DFT results

Calculations on Ti4CoNi3Si4 [Pm] (-2% biaxial strain in the (001) plane) with GGA-PBE yield a density of states within about 0.4 eV of the Fermi level of 0.616 states/eV per atom, an energy relative to the unstrained cell of 10.85 meV/atom and a mean in-plane stress, positive in tension of -6.619 GPa. With RPBE+D3, we obtain for Cu4BiAs3S4 [Pm] (remark: doubtful: the average over energy may be far from the value at the Fermi level itself, and can even change the other way) a density of states within about 0.4 eV of the Fermi level of 0.121 states/eV per atom. With GGA-PBE, we obtain for Fe2Co2PtNi [Amm2] (+2% biaxial strain in the (001) plane, other dimensions held) a density of states within about 0.4 eV of the Fermi level of 0.960 states/eV per atom, a spin polarisation near the Fermi level of -62.47 %, a largest spin moment on one atom of 2.842 μB and a mean in-plane stress, positive in tension of 7.363 GPa. Calculations on W6MoN7 (tungsten molybdenum nitride) [P-6m2] (+1% biaxial strain in the (11-20) plane) with GGA-PBEsol yield a density of states within about 0.4 eV of the Fermi level of 0.523 states/eV per atom, an energy relative to the unstrained cell of 4.997 meV/atom and a mean in-plane stress, positive in tension of 7.761 GPa.